Computed values

Crystal & Symmetry & Method & Remark & Energy of mixing from BeTe and BeO in the F-43m structure [meV/atom] \\
\hline
Be$_4$TeO$_3$ & P$\bar{4}$3m, no. 215 & LDA & doubtful: it includes the strain energy of another functional's geometry & 698.8 \\